First-principles data

- Li3Be2(PO4)F4 (I-4), (100) surface: r2SCAN surface energy 0.59 J/m2
- CuZn3Fe8O16 (C2, No. 5): r2SCAN+U (remark: the magnetic order is undecided) magnetic moment 1.11 μB/atom
- (1 0 0)-oriented Fe6Al2C surface (Fm-3m, No. 225): PBEsol surface energy 2.57 J/m2
- SrLa2CuO5 (P4/mmm, No. 123): r2SCAN largest atomic moment 0.51 μB, magnetisation 0.00 T, lead of parallel spins over the best other order -91 meV per magnetic atom
- NiTi3N4 (P21/m, No. 11), double counting: fixed, bands: pbesol, kelvin: 600: PBEsol+DMFT at 600 K with a fixed double counting magnetic ions' share of the states at the poorer edge of the gap by DMFT, taken as 0 if there is no gap or a wide band sets it 0.00 %
- Zr3NbSe8 (R-3m, No. 166): r2SCAN+rVV10 density 5.46 g/cm³, energy above competing phases 51 meV/atom, cohesive energy 5.24 eV/atom, states at Fermi level 0.25 per eV per atom
- NiPdF4 (P4/mmm, No. 123): r2SCAN+U volume 12.6 Å³/atom
- Sn2Nb2O5 (C2/m, No. 12): r2SCAN+rVV10 (remark: the magnetic order is undecided) magnetic moment 0.02 μB/atom